Simulation summary

compound  space group  method  remark  formation energy [eV/atom]
Ir-Co-Al compound IrCo$_3$Al$_4$  P4/mmm  DFT (LDA)  -  -0.73
Ge$_4$TeSe$_3$  R3m  DFT (LDA)  -  -0.19
Ca$_2$TaN$_3$ (calcium tantalum nitride)  C2/c  r²SCAN+SOC  -  -1.47
Sn-Au-Ag-In compound SnAuAgIn  I$\bar{4}$m2  DFT-PBEsol  -  -0.02
Mg3Au2In  P4/mmm  OFR2  -  -0.42
Ta2NbWS6  R3  DFT-HSE06  -  -0.87
Mo2Ru3Ir2Rh  Amm2  DFT-HSE06  -  -0.30
La$_2$InSi (lanthanum indium silicide)  Amm2  DFT-PBEsol  -  -0.59
CuAgAl$_2$C$_2$O$_2$Cl$_8$  P1  r²SCAN+rVV10  doubtful: it includes the strain energy of another functional's geometry  -1.24
Li$_4$BaSb$_2$ (lithium barium antimonide)  R$\bar{3}$m  DFT-r2SCAN  -  -0.93
TaMoInC (tantalum molybdenum indium carbide)  P$\bar{6}$m2  r²SCAN+SOC  -  -0.27
Ca$_4$CoCuAg$_2$N$_2$  I4/mmm  SevenNet-l3i5 (machine-learned potential)  -  -0.42
BaCa3Si8  R32  SCAN  doubtful: it includes the strain energy of another functional's geometry  -0.34
Al$_2$Cu$_3$Ge (aluminum copper germanide)  R$\bar{3}$m  DFT-HSE06  doubtful: it includes the strain energy of another functional's geometry  0.02
YSc3InN5  Imm2  optB88-vdW  doubtful: it includes the strain energy of another functional's geometry  -1.70
LaTeF  R$\bar{3}$m  DFT-r2SCAN  -  -2.96
ZrTiSnS$_6$ (zirconium titanium tin sulfide)  Cm  r²SCAN+rVV10  -  -1.31
Sr$_4$Te$_2$BrCl$_3$  Cm  DFT (LDA)  doubtful: it includes the strain energy of another functional's geometry  -2.28
Cd$_4$ZnS$_5$ (cadmium zinc sulfide)  R3m  optB88-vdW  -  -0.79
Ba-Ca-Sn-Bi compound BaCa$_3$Sn$_2$Bi$_2$  Fmmm  DFT-PBEsol  -  -0.68
Pd-Ga compound Pd$_2$Ga$_3$  P$\bar{3}$m1  RPA@r²SCAN  -  -0.57
ScHfRh2  Fm-3m  DFT-r2SCAN  -  -1.00
CaCu$_2$As$_2$ (calcium copper arsenide)  P$\bar{3}$m1  BEEF-vdW  -  -0.39
CaMg3Bi2N6  P1  DFT (LDA)  doubtful: it includes the strain energy of another functional's geometry  -0.52
Hf-Li-Ni compound HfLiNi  I4mm  DFT-HSE06  doubtful: it includes the strain energy of another functional's geometry  -0.04
Ni-Ag-Au-In compound Ni$_3$Ag$_2$AuIn$_6$  R$\bar{3}$  BEEF-vdW  -  -0.04
K$_3$In$_2$I$_5$ (potassium indium iodide)  I4/mmm  PET-OMat-S (machine-learned potential)  -  -1.19
LaRu2GeP  I4mm  PET-MAD-S 1.6 (machine-learned potential)  -  -0.98
Pt2GeSi  Fm-3m  DFT (LDA)  -  -0.18
CuPS  Pnma  DFT-HSE06  doubtful: it includes the strain energy of another functional's geometry  -0.30
InAl$_3$AsSb$_3$  R3m  SCAN  doubtful: it includes the strain energy of another functional's geometry  -0.25
KB$_3$S$_5$  P1  MACE-MPA-0 (machine-learned potential)  -  -0.64